Computed values

[r²SCAN + T-matrix and Boltzmann transport] ZnInGaO4 [R3m], Na on In's site, ordered model, charge -2, no free-carrier scattering, 1e20 defects/cm³ (remark: this method missed its lab check on dopants that give free carriers; the defect's scattering is probably a little low; the change in the bonds probably reaches beyond the atoms calculated; the real, disordered material conducts heat much less well): lattice thermal conductivity perpendicular to the c axis at 300 K = 22.7 W/mK, lattice thermal conductivity along the c axis at 300 K = 17.7 W/mK